With HISS, we obtain for oxygen vacancy near the a-HfO$_2$/a-In$_3$GaZn$_2$O$_8$ interface (a-In$_3$GaZn$_2$O$_8$ side, 5.5 Å from interface 2, local coordination 1 Ga + 1 In + 1 Zn) (remark: one site in one model; shallow levels aren't counted; a nearby site is lower; a lower state of another sort isn't counted; a lower structure may be missing) a stable charge state at the VBM of amorphous In$_3$GaZn$_2$O$_8$ of 2 e and a most stable charge state when E$_F$ lies at the CBM of a-In$_3$GaZn$_2$O$_8$ of 0.00 e.